DFT results

La2Pd2Pt4Si (I4/mmm) by r²SCAN → quadrupole coupling size (Pd) 107 MHz, highest NQR line (Pd) 32.0 MHz, field gradient Vzz (Si) 1.78 ×10²¹ V/m², field gradient's asymmetry (Si) 0.00
Br12 Ir1 Y7 (R-3, rhombohedral) by r²SCAN+rVV10 → calculated band gap 0.26 eV
Co6 Ge6 Li1 (P6/mmm, hexagonal) by r²SCAN → mean Bader charge (Li) 0.88 e, mean Bader charge (Co) -0.16 e, mean Bader charge (Ge) 0.02 e
Dy1 La1 Rb2 Se4 (P2/m, monoclinic) by r²SCAN+rVV10 → electron density of states mass 0.92 m_e, effective density of conduction states at 300 K 2.2e+19 per cm³, distance to the next conduction band 0.05 eV, hole mass 0.89 m_e, hole density of states mass 1.4 m_e, effective density of valence states at 300 K 4e+19 per cm³
Y4Ag3Ga (R-3m) by r²SCAN → mean Bader basin volume (Y) 17.2 Å³, mean Bader basin volume (Ag) 29.9 Å³, mean Bader basin volume (Ga) 30.6 Å³
Sc2(TeO3)3 (P21/c) by r²SCAN → electron effective mass 4.10 m_e
Ag2 F7 Mg2 (Fd-3m, cubic) by HSE06 → calculated band gap 0.00 eV
Se4 Ta1 W1 (P-6m2, hexagonal) by r²SCAN+rVV10 → magnetisation 0.064 T, spin polarisation at Fermi level -29 %
Ge1 Te1 Zr1 (P4/nmm, tetragonal) by r²SCAN → mean interband ε2 from 800 to 2500 nm 10
K3 Sb2 Te6 Y1 (C2/m, monoclinic) by r²SCAN+rVV10 → formation energy -0.96 eV/atom
ZrCuGeP (P4/nmm) by r²SCAN → shear modulus 89.5 GPa, Young's modulus 221 GPa, Poisson ratio 0.23, density 6.83 g/cm³, hydrostatic bulk modulus 137 GPa, universal anisotropy index 0.10
Li1 Lu1 Rb2 Sb2 (Ibam, orthorhombic) by r²SCAN+rVV10 → hole mass (along a) 0.54 m_e, hole mass (along c) 0.60 m_e, hole mass (along b) 9.9 m_e